{"formula": "indium gallium oxide (amorphous, 3 In per 1 Ga)", "case": "In atom (bonded to 6 O; 3.20 Å from the defect) at interstitial H (charge +1; as a hydroxyl; nearest metals Ga at 2.2 Å, In at 2.6 Å, In at 3.0 Å, Ga at 3.1 Å and In at 3.2 Å)", "xc": "HSE06 on r2SCAN geometries", "remark": "such values missed their lab check, which had only other elements; a learned potential made the glass", "quadrupole coupling C_Q of ¹¹⁵In [MHz]": 194}
{"formula": "gaseous BF(OH)", "case": "name: fluoro(hydroxo)boron", "xc": "binary-encounter-Bethe (BEB) theory on G0W0 levels//ωB97X-D3(BJ)", "remark": "not checked against measurements", "total electron-impact ionization cross section at 10 eV [Å²]": 0.0376, "total electron-impact ionization cross section at 12 eV [Å²]": 0.175, "total electron-impact ionization cross section at 15 eV [Å²]": 0.392, "total electron-impact ionization cross section at 20 eV [Å²]": 1.11, "total electron-impact ionization cross section at 30 eV [Å²]": 2.56, "total electron-impact ionization cross section at 50 eV [Å²]": 4.03}
{"formula": "gaseous SeMe(tBu)⁻", "case": "doublet, in loosely held pieces, anion of: (tert-butyl)(methyl)selenium", "xc": "ωB97X-D3(BJ)", "remark": "the ion is at best metastable", "shortest Se-C distance [Å]": 1.966}
{"formula": "interstitial hydrogen in amorphous indium hafnium oxide (In:Hf = 5:1)", "xc": "DD-PBE0 + transition-state theory with r2SCAN prefactors", "remark": "a learned potential made the glass; the activation energy is too high, to judge by measurements on In-Ga-Zn oxides", "standard deviation over samples of the activation energy of the defect's diffusivity (charge +1, 100 to 400 °C) [eV]": 0.22}
{"formula": "zinc-blende Si0.5Ge0.5", "sg": "F-43m", "case": "point defect Mn_Si, an ordered alloy, charge 0, spin 3/2, about C3v symmetry, nucleus: Si with 4 Ge at 2.40 Å, 7.84 Å from the atom with the most spin, mean of 6 alike", "xc": "PBEsol on HSE06 geometries", "remark": "may be spin-contaminated; sensitive to the k-mesh", "net spin on the atom (in its Voronoi cell) [electrons]": -0.009}
{"formula": "one H2O molecule on free-standing graphene with a 16-atom hole (four rings, fused as in pyrene) whose 10 rim atoms each carry one F", "case": "at the physisorption minimum", "xc": "r2SCAN+rVV10", "distance of its centre of mass from the sheet's mid-plane [Å]": 1.85, "lateral distance of its centre of mass from the defect's centre [Å]": 2.40, "angle between the line from the molecule's O to the mean of its H and the normal that points away from the sheet [degrees]": 126, "Bader charge of the molecule [e]": 0.01, "shortest distance from the molecule's H to the sheet's F [Å]": 2.11, "longest O-H bond length in the molecule [Å]": 0.965}
{"formula": "MgO", "sg": "Fm-3m", "case": "B on Mg's site next to Ti on Mg's site, charge 0, spin 3/2, about C1 symmetry, nucleus: Ti with 6 O at 2.08 to 2.26 Å, part of the defect and with the most spin", "xc": "PBEsol on HSE06 geometries", "remark": "transition-metal guests' couplings missed their lab check; a state with opposed spins is lower; the ground state is unsure; much of the isotropic part may be the PAW potential's error; the orbital term is left out, and may be large", "isotropic ⁴⁷Ti hyperfine coupling a [MHz]": 19.0}
{"formula": "aluminum nitride", "case": "point defect Ta_Al, total magnetization (μB): 0 for q = +2, 1 for q = +1", "xc": "DD-r2SCAN", "remark": "from an extrapolated curve; such barriers missed their lab check, and real ones can be far lower", "classical capture barrier from the configuration-coordinate curves (electron capture at charge +2) [eV]": 1.47}
{"formula": "silyl-transfer reaction GeCl4 + Si2Cl6 → GeCl3SiCl3 + SiCl4 in the gas phase", "xc": "r2SCAN-D4//ωB97X-D3(BJ)", "remark": "not checked against measurements", "activation enthalpy at 298 K (from separated reactants, singlet path) [kJ/mol]": 295.5}
{"formula": "rhodium aluminide", "sg": "Pm-3m", "case": "V_Al–P complex, 8 Rh and 6 Al around the phosphorus atom", "xc": "RPBE on rescaled r2SCAN geometries", "remark": "not checked against measurements; the small cell strains the interstitial, raising its energy", "binding energy of interstitial P to the vacancy (positive if they attract, without zero-point energy) [eV]": 4.38, "binding energy of interstitial P to the vacancy (positive if they attract, with zero-point energy from r2SCAN) [eV]": 4.42}
{"formula": "vacuum-separated Hf0.5Zr0.5O2 (211) slab containing 5 cation planes and constructed from the antipolar orthorhombic structure (space group Pbca)", "case": "indices for lattice parameters 10.0, 5.2 and 5.1 Å, cation planes alternately Hf and Zr, ε_biaxial = +3%, pristine surfaces", "xc": "r2SCAN+rVV10", "remark": "not checked against measurements; it may have no barrier to the lower form; only metastable", "spacing between cation layers 1 and 2 (counted from the face with the higher vacuum level) [Å]": 2.863, "spacing between cation layers 2 and 3 (counted from the face with the higher vacuum level) [Å]": 2.823, "spacing between cation layers 3 and 4 (counted from the face with the higher vacuum level) [Å]": 2.823, "spacing between cation layers 4 and 5 (counted from the face with the higher vacuum level) [Å]": 2.867}
{"formula": "C_Si at the NiSi2(111) (Si-terminated)/TaN(0001) (WC-type, Ta-terminated) coincidence interface", "case": "solute coverage 1 atom per 0.88 nm², 7:12 coincidence cell, 10.9° rotation, TaN strained -1% and -1%", "xc": "r²SCAN", "remark": "this method missed its lab check; an idealized interface, with no sites tried inside the TaN; the host has moments that may be an artifact; the conductor would break within itself first", "Rice-Wang change in the work of separation per solute atom (negative if embrittling) (solute on the TaN fracture surface) [eV]": -1.04, "change in the work of separation per area (solute on the TaN fracture surface) [J/m²]": -0.19}
{"formula": "Ni2Al3", "sg": "P-3m1", "case": "Ag migration by the vacancy mechanism, on Ni's site, paired with a vacancy of Ni", "xc": "optB86b-vdW on r2SCAN geometries", "remark": "not checked against measurements; the whole cell distorts, so it may depend on the cell's size; an upper bound; activation energies built on it missed their lab check", "migration barrier (along [001]) [eV]": 2.63, "upper bound on the migration barrier (in all three dimensions) [eV]": 2.75, "top of the highest hop in which the guest moves (above the lowest guest-vacancy pair) [eV]": 2.08}
{"formula": "a Ge dangling bond (backed by three Ge) near the interface of SiO2 on Ge(001)", "case": "0.7 Å into the Ge from interface 1, total charge 0, reaction: Ge• + HCl → Ge-Cl + H", "xc": "r²SCAN", "remark": "one path at one site in one model; an end point may not be fully relaxed; not checked against measurements", "reaction energy from separated reactants to separated products [eV]": 1.51}
{"formula": "a-InGaZnO4 (cooling rate 270 K/ps)", "case": "O atom (bonded to 1 In and 2 Ga; 3.25 Å from the defect) at an O vacancy with one H 2.3 Å away (charge -1; as H on metal; the missing O was bonded to 2 In and 2 Zn; the metals nearest to the vacant site are Zn at 1.6 Å, In at 1.8 Å, Zn at 1.9 Å, In at 2.3 Å and Ga at 3.4 Å)", "xc": "LAK on r2SCAN geometries", "remark": "such values missed their lab check; a learned potential made the glass; it may ionize in a larger cell; metals trap two of the electrons, and in HSE06 such forms are almost never as stable as charge +1", "quadrupole coupling C_Q of ¹⁷O [MHz]": 4.36}
{"formula": "single Se atom on free-standing 1L h-BN with a four-atom vacancy of one B plus its three first neighbours", "case": "at the TS for diffusion through the layer", "xc": "r2SCAN+rVV10", "remark": "bonds of the sheet break open", "net spin moment [μB]": 0.00}
{"formula": "Ge(001)-(2×1):Cl", "case": "reaction AsH3(g) + Cl* → AsH2* + HCl(g) (exchange with a surface group; the two bonds swap partners) at a surface Ge atom, 2.56 nm² surface cell", "xc": "RPBE//r2SCAN+rVV10", "remark": "not checked against measurements; a higher saddle may lie on the way; the saddle covers only a later part of the step; the saddle covers only part of the step", "reverse barrier (from the adsorbed products) [eV]": 0.68}
{"formula": "bixbyite In2O3", "sg": "Ia-3", "case": "Pb on In's site, C2-symmetric In site, charge +1, no free-carrier scattering, 1e20 defects/cm³", "xc": "r2SCAN + T-matrix and Boltzmann transport", "remark": "this method missed its lab check on dopants that give free carriers", "lattice thermal conductivity at 300 K (with only the defect's mass change) [W/(m K)]": 12.3}
{"formula": "6-cation-layer rutile (P42/mnm) GeO2(110) slab in vacuum", "case": "2×1 cell, bare, 2 Al_Ge + 1 V_O per 36 Å² cell, dopants in the second cation layer", "xc": "one-shot HSE06 on r2SCAN+rVV10 orbitals and geometries", "remark": "not checked against measurements; the k-mesh can miss a band edge", "ionisation energy (face near the dopants) [eV]": 6.86, "ionisation energy (far face) [eV]": 9.04, "electron affinity (face near the dopants) [eV]": 4.97, "electron affinity (far face) [eV]": 7.15, "computed band gap (counting any surface states) [eV]": 1.89}
{"formula": "β-gallium oxide", "case": "(H_i–Li_Ga) defect complex, at the Ga site with 4 O neighbors (average distance 1.84 Å), spin moment 1 μB in the 0 charge state and 0 μB in the -1 charge state", "xc": "r²SCAN", "remark": "from an extrapolated curve; such values missed their lab check", "relaxation energy (charge 0, from the geometry of charge -1) [eV]": 0.60, "Huang Rhys factor (charge 0, from the geometry of charge -1)": 13}
{"formula": "ordered In0.25Al0.75As", "sg": "P-43m", "case": "point defect Ni_Al, chemically ordered alloy", "xc": "r²SCAN", "unpaired electrons (charge 0)": 3, "unpaired electrons (charge -1)": 2, "unpaired electrons (charge -2)": 1, "local moment on the Ni atom (charge 0, in its PAW sphere) [μB]": 1.33, "local moment on the Ni atom (charge -1, in its PAW sphere) [μB]": 1.23, "local moment on the Ni atom (charge -2, in its PAW sphere) [μB]": 0.77}
{"formula": "boron arsenide", "sg": "F-43m", "case": "under (110)[001] shear, all other stress components relaxed", "xc": "r²SCAN", "shear modulus (at small strain) [GPa]": 157}
{"formula": "hydroxylated α-Al2O3(0001) slab bearing 15.3 bridging OH per square nanometer of surface", "case": "band of the Al-O stretch of OH bonded to two Al (mixed with the bend of OH bonded to two Al; 3 modes per cell) at the reacting site after the step O-H* + MoCl5 → O-MoCl4* + HCl, cell area 1.4 nm²", "xc": "r2SCAN+rVV10", "remark": "such values missed their lab check in r2SCAN+rVV10; the product may have lower forms; less sure, as it couples to atoms that were held", "harmonic wavenumber (intensity-weighted mean) [cm-1]": 713}
{"formula": "baddeleyite (zirconia)", "case": "(N_O–N_O) defect complex, C1-symmetric defect at the 3-fold O site, q = +1", "xc": "r²SCAN", "bond length N-N (at the defect) [Å]": 1.350, "net spin moment [μB]": 1}